DFT results

crystal, symmetry, functional, result
KCm(NH2)4, C2/c, DFT-r2SCAN, hole effective mass at 10 degrees from the crystallographic a direction 4.7 m_0; hole effective mass along the b axis 11 m_0; mh* (10° from c*) 19 m_0
Fr4CuSi2O7, P-1, DFT-r2SCAN, mh* (∥ a) 17 m_0
(NH4)2ZnF4, P21/c, r2SCAN+rVV10, effective mass of holes in the c direction 0.87 m_0; hole effective mass along the b axis 0.89 m_0
NaLiScF5, C2/c, DFT-r2SCAN, m* of holes at 10° from the normal to (100) 4.6 m_0; hole effective mass along the b axis 7.1 m_0; mh at 10° to [001] 12 m_0
NaCa2Si3O8(OH), P-1, DFT-r2SCAN, hole effective mass along a direction 20° from [111] 18 m_0; hole effective mass along a direction 18° from [10−1] 30 m_0
BiAlTeCl4, I-4, r2SCAN+rVV10, basal-plane hole effective mass 8.6 m_0; effective mass of holes in the c direction 12 m_0
YBe3P3, R-3, DFT-r2SCAN, basal-plane hole effective mass 0.29 m_0; effective mass of holes in the c direction 0.54 m_0
YAg2O4, C2/c, DFT-r2SCAN, mh at 19° to [001] 4.0 m_0; m* of holes at 19° from the normal to (100) 11 m_0; hole effective mass along the b axis 27 m_0
Rb2Na2CeO4, C2/m, DFT-r2SCAN, mh* (8° from c*) 4.5 m_0; hole effective mass along the b axis 26 m_0; hole effective mass at 8 degrees from the crystallographic a direction 39 m_0
Cs4ScNp3S8, R-3m, r2SCAN+rVV10, basal-plane hole effective mass 0.85 m_0; effective mass of holes in the c direction 12 m_0
AgCuBr6, P-1, r2SCAN+rVV10, mh* (4° from b) 0.48 m_0; m* of holes at 4° from the normal to (100) 4.0 m_0; hole effective mass along a direction 28° from [011] 49 m_0
Mg2NiI6, P-31m, r2SCAN+U+rVV10, basal-plane hole effective mass 1.2 m_0; effective mass of holes in the c direction 3.7 m_0
Rb3K3MgBr8, R-3m, r2SCAN+rVV10, basal-plane hole effective mass 7.1 m_0; effective mass of holes in the c direction 11 m_0
C2H8Ag2ClN5O3S2, P-1, r2SCAN+rVV10, m* of holes at 18° from the normal to (100) 2.0 m_0; mh* (17° from b) 2.7 m_0
TlInCr2O8·2H2O, C2/m, DFT-r2SCAN, mh at 5° to [001] 0.92 m_0; m* of holes at 5° from the normal to (100) 5.7 m_0; hole effective mass along the b axis 16 m_0
NbI3, C2/m, r2SCAN+rVV10, effective mass of holes in the c direction 0.32 m_0; hole effective mass along the b axis 3.7 m_0; mh* (∥ a) 6.5 m_0